* orthorhombic HfTiSe4 (Cmmm), +1.5% uniaxial deformation along [100]: r²SCAN computed band gap 0.00 eV